Computed values

Co atom inserted into amorphous Zr2Al2O7, charge q = 0, average of all cells
functional: PBEsol on r2SCAN geometries
remark: not checked against measurements; a learned potential made the glass; charge or spin leaves the guest in some cells; a lower path may be missing
overall barrier to travel 10 Å from the most stable position: 1.79 eV

Co atom inserted into amorphous La2O3, charge q = +1, average of all cells
functional: r2SCAN
remark: not checked against measurements; a learned potential made the glass; the glass settles at the lowest site, which raises the barrier; a lower path may be missing
overall barrier to travel 10 Å from the most stable position: 2.80 eV

interstitial Rh atom in Si-rich hydrogenated amorphous silicon nitride (a-SiN:H) containing 13 at.% H, charge q = +1, average of all cells
functional: HSE06 on r2SCAN geometries
remark: not checked against measurements; the glass is a bond-switching model; an electronic state is unsure; a lower path may be missing; the glass settles at the lowest site, which raises the barrier
overall barrier to travel 10 Å from the most stable position: 3.13 eV

an extra Ge atom in amorphous sp²-bonded BN, charge 0, mean over cells
functional: PBEsol on r2SCAN geometries
remark: not checked against measurements; the glass is a bond-switching model; the guest binds to a flaw of the glass in some cells; a lower path may be missing; the glass settles at the lowest site, which raises the barrier; may be too low, as a lower state was found
overall barrier to travel 10 Å from the most stable position: 3.59 eV

interstitial Y in a-C:H (36 at.% H), charge q = +1, average of all cells
functional: HSE06 on r2SCAN geometries
remark: not checked against measurements; the glass is a bond-switching model; may be too low, as a lower state was found; a lower path may be missing
overall barrier to travel 10 Å from the most stable position: 2.82 eV

an extra Zn atom in amorphous SrTiO3, charge +2, mean over cells
functional: HSE06 on r2SCAN geometries
remark: not checked against measurements; a learned potential made the glass
overall barrier to travel 10 Å from the most stable position: 1.80 eV

Co atom inserted into amorphous MgSiO3, charge q = 0, average of all cells
functional: DD-PBE0 on r2SCAN geometries
remark: not checked against measurements; a learned potential made the glass; an electronic state is unsure
overall barrier to travel 10 Å from the most stable position: 1.78 eV

an extra Mo atom in amorphous Y2Si2O7, charge +2, mean over cells
functional: PBEsol on r2SCAN geometries
remark: not checked against measurements; a learned potential made the glass; a lower path may be missing
overall barrier to travel 10 Å from the most stable position: 3.02 eV

one extra Ir atom in amorphous SiC:H containing 42% H, charge q = 0, average of all cells
functional: r2SCAN+rVV10 on r2SCAN geometries
remark: not checked against measurements; the glass is a bond-switching model; a lower path may be missing; charge or spin leaves the guest in some cells
overall barrier to travel 10 Å from the most stable position: 3.98 eV

Ni atom inserted into amorphous As2Se3, charge q = 0, average of all cells
functional: PBEsol on r2SCAN geometries
remark: not checked against measurements; a learned potential made the glass; the guest binds to a flaw of the glass in some cells
overall barrier to travel 10 Å from the most stable position: 1.07 eV

Mn atom inserted into amorphous Si2N2O, charge q = 0, average of all cells
functional: PBEsol on r2SCAN geometries
remark: not checked against measurements; a learned potential made the glass; charge or spin leaves the guest in some cells; an electronic state is unsure; the guest binds to a flaw of the glass in some cells; the glass settles at the lowest site, which raises the barrier
overall barrier to travel 10 Å from the most stable position: 2.92 eV

molybdenum interstitial in hydrogenated SiCN glass, 21 at.% hydrogen, charge q = +1, average of all cells
functional: r2SCAN+rVV10 on r2SCAN geometries
remark: not checked against measurements; the glass is a bond-switching model; an electronic state is unsure; the guest binds to a flaw of the glass in some cells; charge or spin leaves the guest in some cells
overall barrier to travel 10 Å from the most stable position: 4.50 eV